Calculated properties

amorphous SiO2 with 4.1 OH per nm², bis(ethylcyclopentadienyl)ruthenium adsorbed on a full inhibitor layer of phenol (bound by phenol + OH* → C6H5O* + H2O; 4.1 per nm²), less one molecule per cell,, 1.45 nm² cell by transition-state theory on r²SCAN+rVV10 (remark: not checked against measurements; one patch of a glass that a learned potential made; the slab has a lower form; with estimated vibrations) -> Arrhenius E$_{a}$ for molecular desorption at 250 °C 0.80 eV, log10 of the attempt frequency for molecular desorption in s⁻¹ at 250 °C 18.2, log10 of the rate constant for non-dissociative desorption in s⁻¹ at 150 °C 8.7, log10 of the rate constant for non-dissociative desorption in s⁻¹ at 250 °C 10.6, log10 of the rate constant for non-dissociative desorption in s⁻¹ at 350 °C 11.8
bare Ru(0001), reaction [C9H15N2]* + Hf(NMe2)4 → NMe2* + [C9H15N2]Hf(NMe2)3* (Hf(NMe2)4 = tetrakis(dimethylamido)hafnium) at a full inhibitor layer of 1,3-diisopropylimidazol-2-ylidene (bound by IiPr → C9H15N2* + ½ H2; 1.9 per nm²), 1.57 nm² cell, gas at 10 Pa by transition-state theory on rev-vdW-DF2//r²SCAN+rVV10 (remark: not checked against measurements; from a constrained structure, not a true saddle; with estimated vibrations) -> base-10 logarithm of the unimolecular rate constant from the adsorbed state in s⁻¹ at 250 °C -32.0
pristine W(110), reaction [C4H9S]* + Mo(PhEt)2 → [C4H9S]Mo(PhEt)* + PhEt (Mo(PhEt)2 = bis(ethylbenzene)molybdenum) at a full inhibitor layer of butanethiol (bound by BuSH → C4H9S* + ½ H2; 6.1 per nm²), 1.48 nm² cell, gas at 10 Pa by transition-state theory on r²SCAN+rVV10 (remark: not checked against measurements; a structure isn't fully relaxed; from a constrained structure, not a true saddle; its electronic state is in doubt; the final products' energy is unknown; with estimated vibrations) -> log10 of the net turnover frequency in s⁻¹ at 150 °C, neglecting competing reactions -109.7, log10 of the net turnover frequency in s⁻¹ at 250 °C, neglecting competing reactions -89.4, log10 of the net turnover frequency in s⁻¹ at 350 °C, neglecting competing reactions -75.5
a-Al$_{2}$O$_{3}$ (7.2 OH/nm²), reaction O-H* + ZnEt2 → O-ZnEt* + C2H6 (ZnEt2 = diethylzinc) at a full inhibitor layer of aniline (bound by aniline + OH* → C6H6N* + H2O; 4.5 per nm²), 1.11 nm² cell, gas at 10 Pa by transition-state theory on r²SCAN+rVV10 (remark: not checked against measurements; one patch of a glass that a learned potential made; the slab has a lower form; with estimated vibrations) -> log10 of the net turnover frequency in s⁻¹ at 150 °C, neglecting competing reactions -17.1, log10 of the net turnover frequency in s⁻¹ at 250 °C, neglecting competing reactions -14.1, log10 of the net turnover frequency in s⁻¹ at 350 °C, neglecting competing reactions -12.0
hydroxylated monoclinic HfO$_{2}$($\bar{1}$11) slab with a terminal OH density of 2.3 nm⁻² and a bridging OH density of 2.3 nm⁻², tetrakis(dimethylamido)hafnium adsorbed on a full inhibitor layer of (dimethylamino)trimethylsilane (bound by SiMe3(NMe2) + H* → SiC3H9* + C2H7N; 3.1 per nm²), less one molecule per cell,, 1.31 nm² cell by r²SCAN+rVV10 (remark: not checked against measurements; the reference layer relaxed to a lower form) -> non-dissociative adsorption energy (negative if bound) -0.73 eV
bare (100) face of TiN, reaction Mo(cht)(CO)3 → C10H7MoO3* + H* (by C-H scission, on the surface's metal atoms; Mo(cht)(CO)3 = tricarbonyl(cycloheptatriene)molybdenum) at a full inhibitor layer of 3-hexyne (bound by hexyne → C6H9* + ½ H2; 2.8 per nm²), less one molecule per cell,, 1.78 nm² cell, gas at 10 Pa by transition-state theory on r²SCAN+rVV10 (remark: not checked against measurements; assumes that the H is carried off; from a constrained structure, not a true saddle; its electronic state is in doubt; other bonds change too; with estimated vibrations) -> log10 of the net turnover frequency in s⁻¹ at 150 °C, neglecting competing reactions -5.9, log10 of the net turnover frequency in s⁻¹ at 250 °C, neglecting competing reactions -5.2, log10 of the net turnover frequency in s⁻¹ at 350 °C, neglecting competing reactions -4.8
bare Co(0001), reaction Ru(chd)(CO)3 → Ru(chd)(CO)2* + CO* (Ru(chd)(CO)3 = tricarbonyl(1,3-cyclohexadiene)ruthenium), 0.84 nm² cell, gas at 10 Pa by transition-state theory on optB88-vdW//r²SCAN+rVV10 (remark: r2SCAN+rVV10 missed its lab check on sticking probabilities; a lower path may exist; a structure isn't fully relaxed) -> base-10 logarithm of the unimolecular rate constant from the adsorbed state in s⁻¹ at 250 °C 12.4
hydroxylated m-ZrO$_{2}$($\bar{1}$11) with 4.5 bridging OH/nm², reaction O-H* + Ru(C6H6)(chd) → O-Ru(chd)(C6H6·H)* (Ru(C6H6)(chd) = (benzene)(1,3-cyclohexadiene)ruthenium), 1.33 nm² cell by HSE06-D3(BJ)//r²SCAN+rVV10 (remark: r2SCAN+rVV10 missed its lab check on barriers; a higher saddle may lie on the way; a lower path may exist) -> barrier height measured from the adsorbed state 2.39 eV, TS energy relative to separated reactants 1.19 eV
bare Cu(111), reaction Co(CO)3(NO) → Co(CO)3* + NO* at a full inhibitor layer of butanethiol (bound by BuSH → C4H9S* + ½ H2; 6.1 per nm²), less one molecule per cell,, 1.48 nm² cell by r²SCAN+rVV10 (remark: not checked against measurements) -> E(adsorbed products) − E(separated reactants) 0.80 eV
model native oxide of Mo: a-MoO$_{3}$, 4.1 OH nm⁻², reaction O-H* + Mo(PhEt)2 → O-Mo(PhEt)(PhEt·H)* (Mo(PhEt)2 = bis(ethylbenzene)molybdenum), 1.46 nm² cell, gas at 10 Pa by transition-state theory on HSE06-D3(BJ)//r²SCAN+rVV10 (remark: r2SCAN+rVV10 missed its lab check on sticking probabilities; a higher saddle may lie on the way; a lower path may exist; one patch of a glass that a learned potential made; other bonds change too; the product can fall back, so it assumes a further step that takes 1 s; with estimated vibrations) -> log10 of the net turnover frequency in s⁻¹ at 150 °C, neglecting competing reactions -12.6, log10 of the net turnover frequency in s⁻¹ at 250 °C, neglecting competing reactions -10.3, log10 of the net turnover frequency in s⁻¹ at 350 °C, neglecting competing reactions -8.7, log10 of the net turnover frequency in s⁻¹ at 450 °C, neglecting competing reactions -7.6
a-Ta$_{2}$O$_{5}$:OH (4.7 per nm²) with Mo(cht)(CO)$_{2}$* from the Mo(cht)(CO)$_{3}$ → Mo(cht)(CO)$_{2}$* + CO step, reaction Mo(cht)(CO)2* + H2 → MoH(CO)2(cht·H)* (with further changes of bonds), 1.27 nm² cell, gas at 10 Pa by transition-state theory on r²SCAN+rVV10 (remark: not checked against measurements; a higher saddle may lie on the way; one patch of a glass that a learned potential made; other bonds change too; the product can fall back, so it assumes a further step that takes 1 s; the slab has a lower form) -> log10 of the net turnover frequency in s⁻¹ at 150 °C, neglecting competing reactions -17.9, log10 of the net turnover frequency in s⁻¹ at 250 °C, neglecting competing reactions -16.5, log10 of the net turnover frequency in s⁻¹ at 350 °C, neglecting competing reactions -15.7, log10 of the net turnover frequency in s⁻¹ at 450 °C, neglecting competing reactions -15.0
F/NH-terminated amorphous Si$_{3}$N$_{4}$ (4.3 F nm⁻², 4.3 NH nm⁻²), reaction F* + Hf(OtBu)4 → OtBu* + HfF(OtBu)3 (Hf(OtBu)4 = tetrakis(tert-butoxo)hafnium), 1.16 nm² cell by HSE06-D3(BJ)//r²SCAN+rVV10 (remark: r2SCAN+rVV10 missed its lab check on barriers; crowded by its periodic images; its edge-sharing tetrahedra may be unusually reactive; one patch of a glass that a learned potential made; the slab has a lower form) -> barrier height measured from the adsorbed state 1.34 eV, TS energy relative to separated reactants -0.03 eV